Q: What does r2SCAN give for Ti₂W₂C₃N (P6₃/mmc, no. 194)?
A: The formation energy is -0.83 eV/atom.

Q: What does r2SCAN give for NaTl₇U₂O₁₀ (P1, no. 1)?
A: The formation energy is -1.89 eV/atom.

Q: What does r2SCAN give for BeGa₄P₄Se (Pmn2₁, no. 31)?
A: The formation energy is -0.59 eV/atom.

Q: What does r2SCAN give for tetragonal spinel iron(II) chromite?
A: The formation energy is -2.14 eV/atom.
In experiments on FeCr2O4 (chromite, Fd-3m), the formation enthalpy is -1444.7 kJ/mol, or -2.139 eV/atom (298 K).

Q: What does r2SCAN give for TlAgMgCdSe₄ (P3m1, no. 156)?
A: The formation energy is -0.54 eV/atom.

Task: estimate the r2SCAN+D4 result for AuGe₁₆F₃₁ (P1, no. 1).
Answer: formation energy -2.10 eV/atom

Task: estimate the r2SCAN result for zirconium monosilicide (ZrSi) (Immm, no. 71).
Answer: formation energy -0.93 eV/atom
Experiment gives ZrSi (phase not stated) a formation enthalpy of -159 kJ/mol, or -0.824 eV/atom.

Q: What does r2SCAN give for Sr₂HfTaO₆ (P2₁/c, no. 14)?
A: The formation energy is -3.36 eV/atom.

Q: What does HSEsol give for Ba₂₃AgW₇TcO₄₈ (F-43m, no. 216)?
A: The formation energy is -2.60 eV/atom.

Q: What does vdW-DF2 give for Pr₃Tb₃Al₂Br₆ (Fmmm, no. 69)?
A: The formation energy is -1.25 eV/atom.

Q: What does HSE06+D3 give for CdI2 (Ibam)?
A: The formation energy is -0.62 eV/atom.
Experiment gives CdI2 (CdI2 type, P-3m1) a formation enthalpy of -0.694 eV/atom (298 K).

Task: estimate the r2SCAN result for Hf₂O₃(OH)₂ (P2₁/c, no. 14).
Answer: formation energy -2.84 eV/atom

Q: What does r2SCAN give for Hf₈Ti₂₄CuC₂₀S₁₆ (P3m1, no. 156)?
A: The formation energy is -1.26 eV/atom.

Task: estimate the r2SCAN+rVV10 result for CsInSn₃Se₂S₆ (P-3m1, no. 164).
Answer: formation energy -0.72 eV/atom

Q: What does r2SCAN+rVV10 give for NaSi₂(AsO₄)₃ (R-3, no. 148)?
A: The formation energy is -1.94 eV/atom.

Q: What does r2SCAN give for La₂Pd₂O₇ (Fd-3m, no. 227)?
A: The formation energy is -2.02 eV/atom.